## H<sub>2</sub>O/Cu(110), clean surface, molecular adsorbate, areal density 0.93 nm⁻²
RPBE results
remark: the same calculation in r2SCAN+rVV10 missed its lab check
ΔE<sub>ads</sub> (negative means binding): -0.16 eV

## amorphous GeO2, reaction Ge-O + HF → Ge-F + H-O of one molecule with one Ge-O bond, at one 1.76 Å bond picked as typical, with the attacked Ge bonded to O at 1.74, O at 1.76, O at 1.76 and O at 1.77 Å, and the leaving O to 2 Ge at an angle of 126° to the bond, in the product
r2SCAN+rVV10 results
remark: a learned potential made the glass; the attacked bond doesn't fully break
atoms-in-molecules (AIM) charge on the Ge undergoing attack: 2.57 e
atoms-in-molecules (AIM) net charge of the leaving oxygen: -1.27 e
Bader charge q of the F from the incoming molecule: -0.75 e
q<sub>Bader</sub>(transferred H): 0.67 e

## S on the Si site at the coincidence interface between tetragonal WSi<sub>2</sub>(110) and N-terminated TiN(111), 0.71 nm² of interface per solute atom, surface cell ratio 4:9, relative rotation 0.2°, residual TiN strain 1.2% / 0.4%
r²SCAN results
remark: not checked against measurements; an idealized interface, with no sites tried inside the TiN
energy of the solute at its most stable segregation site minus that on a substitutional site in bulk WSi<sub>2</sub>: -1.80 eV

## amorphous Si<sub>3</sub>N<sub>4</sub> with surface densities of 4.3 NH<sub>2</sub> and 4.3 NH per nm², MoO2Cl2 adsorbed on a full inhibitor layer of hexafluoroacetylacetone (enol) (bound by Hhfac + NH2* → C5HO2F6* + NH3; 1.7 per nm²), surface cell area 1.16 nm²
r2SCAN+rVV10 results
remark: not checked against measurements; one patch of a glass that a learned potential made; the slab has a lower form
molecular ΔE<sub>ads</sub> (negative for binding): -0.48 eV